derived from HSE06, and from the study of doping limits (r2SCAN, against HSE06's band edges) run on LiCuIn2Te4 in No. 82 finished: span between the two doping limits = 1.01 eV
r2SCAN meta-GGA run on Eu5Pt2 in No. 15 finished: calculated band gap = 0.00 eV
r2SCAN meta-GGA run on MgTi4N5 in No. 87 finished: shear modulus = 205 GPa, Young's modulus = 491 GPa
r2SCAN+rVV10 run on RbCu2Sb2 in No. 12 finished: calculated band gap = 0.00 eV